Calculated properties

formula  system  theory  remark  lowest single-hop migration barrier [eV]
an extra B atom in amorphous Ru50Zr50  relaxed from the largest voids, mean over sites  r²SCAN  this method missed its lab check; a learned potential made the glass; single hops understate the barrier to diffusion  0.72
interstitial Nb in amorphous Ni55W45  relaxed from the largest voids, site-averaged  PBEsol on r²SCAN geometries  the same calculation in r2SCAN missed its lab check; a learned potential made the glass; other atoms move most in some hops; single hops understate the barrier to diffusion  2.76